Simulation summary

- Aurivillius-phase SrBi2Ta2O9 (Cmc21, orthorhombic), Si substituting for Bi: DFT (r2SCAN) Bader charge of the Si atom in charge state +1 3.29 e
- bare Pd(111) slab, F atom (in F5W; bonded to W; F-W 1.89 Å; one of 4 alike) of the adsorbed product of the step WF6 → WF5* + F*, θ = 0.95 nm⁻²: RPBE ΔSCF on r2SCAN+rVV10 geometries (remark: its lab check passed, but had no case like this; the product may have lower forms) F 1s binding energy (referenced to the Fermi level, calibrated to one measured line) 683.63 eV
- zinc-blende InP, C interstitial, neutral defect with 2 unpaired electrons, concentration 1 × 10²⁰ cm⁻³, T = 300 K, RTA: r2SCAN + T-matrix and Boltzmann transport (remark: this method missed its lab check; leaves out scattering by the defect's spin or reorientation; rough, as an atom is too loosely held to be harmonic) frequency at which the cumulative κL reaches 50% of its total 1.1 THz, mean free path below which phonons carry 50% of the heat 200 nm
- As_2O≡Ga• centre near the interface of Al2O3 on cation-terminated In0.5Ga0.5As(001), 0.5 Å into the In0.5Ga0.5As from interface 1, the upper cation-terminated (001) face of In0.5Ga0.5As against Al2O3, total charge 0, reaction: Ga• + H2 → Ga-H + H: hybrid DFT (HSE06) (remark: one path at one site in one model; not checked against measurements) energy of the separated products relative to the separated reactants 1.47 eV
- silicon–oxygen bond rupture by F⁻ in water for the SiF3–OAl(OH)2(H2O) cluster representing aluminum silicate, 3 additional explicit water molecules, 1 M etchant, associative pathway, not the lowest path found: ωB97M-V/C-PCM//B3LYP-D4 (remark: this method missed its lab check; the metal has fewer neighbors than in many solids, so may react far more easily than its film; the metal may hold too few waters; forms with a further bridge, which can be much lower, were left out) Gibbs free energy of activation ΔG‡ at 25 °C for the greatest climb from the reactants or any previously reached minimum 38.6 kJ/mol
- a Si dangling bond (backed by two Si and one Ge) near the interface of SiO2 on Si0.75Ge0.25(110) strained to Si, 0.8 Å into the Si0.75Ge0.25 from interface 2, total charge 0, reaction: Si• + H2O → Si-OH + H: LC-ωPBE (remark: one path at one site in one model; the bonds that change differ from those named; the released atom ends up bonded, not free; an end point may not be fully relaxed; not checked against measurements) ΔETS vs. DB⁰ + H2O(g) 1.31 eV, relative energy of the final state (zero: separated neutral dangling bond and H2O gas molecule) 0.85 eV
- Ge(111), with one H on each top Ge atom, etch step (*Ge)Si(OH)3 + HCl(g) → *GeH + SiCl(OH)3(g) (HCl breaking the last Si-Ge back bond), 1.25 nm² cell: HSE06-D3(BJ)//r2SCAN+rVV10 with a ωB97M-V cluster correction (remark: not checked against measurements) adsorption energy ΔE_ads of the unreacted species (more negative = more strongly bound) -0.35 eV, ΣE(isolated products) − ΣE(isolated reactants) -0.56 eV, reaction energy from separated reactants to adsorbed products -0.90 eV, E_des of the gaseous product 0.34 eV
- reaction Ni(Me-amd)2* → Ni(CH3NC(CH3)NCH2)(Me-amd)* + H* on Ni/Si-terminated NiSi(111) precovered with 1.3 Me-amd per nm², 1.54 nm² cell, Me-amd: N,N'-dimethylacetamidinate: harmonic transition-state theory on optB88-vdW//rev-vdW-DF2 (remark: the same calculation in rev-vdW-DF2 missed its lab check on clean surfaces' barriers; may be too fast, as any rise to the separated fragments isn't counted) log10 k_fwd (s⁻¹) at 200 °C 3.1, log10 k_fwd (s⁻¹) at 300 °C 4.8, log10 k_fwd (s⁻¹) at 400 °C 6.0, common logarithm of the reaction probability per surface collision from the gas phase at 300 °C, layer blocking not included 0.0
- amorphous oxide of Ga and Zn in the atomic ratio 1:1, O atom (bonded to 1 Ga and 2 Zn; 3.46 Å from the defect) at an O vacancy (charge 0; the missing O was bonded to 1 Ga and 3 Zn; nearest metals Zn at 1.4 Å, Zn at 1.8 Å, Zn at 2.1 Å, Ga at 2.2 Å and Ga at 3.5 Å): HSE06 on r2SCAN geometries (remark: such values missed their lab check; a learned potential made the glass) ¹⁷O quadrupolar coupling constant C_Q 4.51 MHz
- the reaction CoCl2* → CoCl* + Cl* on Al/Co-terminated CoAl(110) precovered with 6.6 CH3 per nm², 0.91 nm² cell: harmonic transition-state theory on r2SCAN+rVV10//rev-vdW-DF2 (remark: the same calculation in rev-vdW-DF2 missed its lab check on clean surfaces' barriers; the energy of spin polarization is rev-vdW-DF2's; the slab's lower magnetic state isn't used; may be off by tenths of an eV, from the treatment of spin) lg(k_rev/s⁻¹) at 300 °C, site-normalised, unit coverages 4.8
- TiAlN2 (I41/amd, tetragonal), interstitial Ga (Ga_i) diffusion, ordered phase of the alloy: RPBE on r2SCAN geometries (remark: not checked against measurements; a lower, disordered structure isn't counted) Em along [001] 0.78 eV, 3D migration barrier 0.78 eV, solution energy at the highest saddle point, relative to bulk Ga 11.15 eV
- amorphous oxide with a metal composition of In:Ga:Zn = 2:1:3, Ga atom (neighbours O at 1.82, 1.83, 1.87 and 1.88 Å; nearest metal Zn at 3.15 Å), quenched structure 7, no defects: r2SCAN ΔSCF (remark: not checked against measurements; a learned potential made the glass) Ga 2p core-level binding energy shift relative to the Ga average in the defect-free film -0.06 eV